When a sheet of As2 Se3 (P-3m1) (3 layers) is calculated with HISS, the electron affinity (EA) is 4.4 eV.

We ran PBEsol on a (11-20) slab of F6 Li1 Rb1 Ru1 (P312) (10.6 Å film) and found that its electron affinity (EA) is 5.9 eV.

When a (100) slab of Al2 In1 N1 P2 (Imm2) (5.6 Å film) is calculated with SG4, the electron affinity (EA) is 4.4 eV.

When a (100) slab of Al2 As1 In3 P4 (C2) (18.2 Å film) is calculated with PBEsol, the electron affinity (EA) is 4.0 eV.